DFT results

Crystal  Symmetry  System  Functional  Remark  Result
Hf4GeSi  P4/mcc, tetragonal  (101) surface, 4.1 Å slab  PBEsol  -  density of states within about 0.2 eV of the Fermi energy 1.125 states/eV per atom
Ta2NbGe2  P4/mbm  -  HSE06  -  density of states within about 0.2 eV of the Fermi energy 0.428 states/eV per atom
PtCoGe  -  slab cut parallel to the (010) plane, thickness t ≈ 9 Å (ordered-cell indices), Ni substitution at the outermost Co sites  r²SCAN  -  density of states within about 0.2 eV of the Fermi energy 0.571 states/eV per atom; spin polarization around the Fermi energy -23.43 %; largest single-site spin moment (m_max) 1.383 μB
Ag3In  I4/mmm, tetragonal  (100) surface, 4.2 Å slab  PBEsol  doubtful  density of states within about 0.2 eV of the Fermi energy 0.306 states/eV per atom
Pd2AgSn  Fm-3m  (110) surface, 9.0 Å film  r²SCAN  -  density of states within about 0.2 eV of the Fermi energy 0.412 states/eV per atom
MgPdF4  -  slab cut parallel to the (010) plane, ~13 Å thick ({110} of the parent tetragonal lattice), outermost F replaced by Cl  r²SCAN  -  density of states within about 0.2 eV of the Fermi energy 0.616 states/eV per atom
Pu2Pt  Pnma, orthorhombic  (010) surface, 8.2 Å slab  PBEsol  -  density of states within about 0.2 eV of the Fermi energy 4.909 states/eV per atom; spin polarization around the Fermi energy 86.55 %; largest single-site spin moment (m_max) 5.109 μB
CeCo2Ge2  I4/mmm, tetragonal  -  r²SCAN  doubtful  density of states within about 0.2 eV of the Fermi energy 0.880 states/eV per atom; spin polarization around the Fermi energy 10.01 %; largest single-site spin moment (m_max) 0.770 μB
CoNi2Te2  Ibam, orthorhombic  (110) surface, 10.3 Å slab  HSE06  -  density of states within about 0.2 eV of the Fermi energy 0.404 states/eV per atom
HfPd4In3  I4/mmm, tetragonal  (100) surface, 4.6 Å slab  HSE06  doubtful  density of states within about 0.2 eV of the Fermi energy 0.357 states/eV per atom
BaPt4Si4  I4/m, tetragonal  (100) surface, 12.7 Å slab  r²SCAN  -  density of states within about 0.2 eV of the Fermi energy 0.329 states/eV per atom
CeSF  P4/nmm  -  MS-PBEl  -  density of states within about 0.2 eV of the Fermi energy 1.543 states/eV per atom; spin polarization around the Fermi energy 98.07 %; largest single-site spin moment (m_max) 0.891 μB
ZrTa2N  P4/nmm, tetragonal  (100) surface, 8.2 Å slab  BEEF-vdW  -  density of states within about 0.2 eV of the Fermi energy 0.811 states/eV per atom
RhNi3  I4/mmm  (100) surface, 3.5 Å film  r²SCAN  -  density of states within about 0.2 eV of the Fermi energy 1.232 states/eV per atom; spin polarization around the Fermi energy -75.74 %; largest single-site spin moment (m_max) 1.055 μB
Ir3Pt  I4/mmm, tetragonal  -  r2SCAN+SOC  -  density of states within about 0.2 eV of the Fermi energy 1.049 states/eV per atom; average Fermi velocity 4.524 10⁵ m/s
Sc3Co2Zn  P4/mmm  -  PBEsol  -  density of states within about 0.2 eV of the Fermi energy 0.591 states/eV per atom